DFT results

[r2SCAN+rVV10] C₁₄H₁₂Ag₂N₂O₄ (C2/c, no. 15): energy above hull = 231 meV/atom, cohesive energy = 5.02 eV/atom, density = 2.46 g/cm³
[r2SCAN+U] K₃ZnMn₂F₉ (P-3m1, no. 164): energy above hull = 2 meV/atom, density = 3.61 g/cm³